Simulation summary

compound, case, method, shortest Au-C bond length to the leaving ligand in the reactant [Å], maximum Au-C distance to the leaving ligand in the reactant [Å], total bond order to the leaving ligand (Wiberg-Mayer analysis), total Bader charge of the departing ligand in the reactant complex [e], non-ZPE-corrected dissociation energy to fragments in their unrelaxed geometries [kJ mol⁻¹]
the gas-phase reaction AuMe(vtms) → AuMe + SiMe3(vinyl), vtms: vinyltrimethylsilane, PBE0-D3(BJ), 2.221, 2.235, 0.61, 0.11, 147